Computed values

calcium ferrite-type MgAl2O4
functional: DFT (r2SCAN)
r2SCAN-calculated ε_inf: 3.09
experiment: MgAl2O4 (Fd-3m): electronic permittivity 2.96 (square of refractive index)

SbAsTe3 in C2/m, no. 12
functional: DFT (r2SCAN)
r2SCAN-calculated ε_inf: 33.78

Rb2GeF6 in Immm, no. 71
functional: DFT (r2SCAN)
r2SCAN-calculated ε_inf: 1.94

TeO3 in P-1, no. 2
functional: DFT (r2SCAN)
r2SCAN-calculated ε_inf: 3.84

m-GaTe
functional: DFT (r2SCAN)
r2SCAN-calculated ε_inf: 7.82
experiment: electronic permittivity 6.2

CsBaBi in F-43m, no. 216
functional: DFT (r2SCAN)
r2SCAN-calculated ε_inf: 6.22

BaCO3 in P-62m
functional: DFT (r2SCAN)
r2SCAN-calculated ε_inf: 2.95

Na4CdOF4 in I4/mmm, no. 139
functional: DFT (r2SCAN)
r2SCAN-calculated ε_inf: 2.50

Si2N3H in P63/m, no. 176
functional: DFT (r2SCAN)
r2SCAN-calculated ε_inf: 2.97

LiWSbO6 in Pbcn, no. 60
functional: DFT (r2SCAN)
r2SCAN-calculated ε_inf: 3.88

Y2O3 in R3, no. 146
functional: DFT (r2SCAN)
r2SCAN-calculated ε_inf: 3.40
experiment: Y2O3 (Ia-3): electronic permittivity 3.7 (from n squared)

Al3VO7 in R3
functional: DFT (r2SCAN)
r2SCAN-calculated ε_inf: 4.18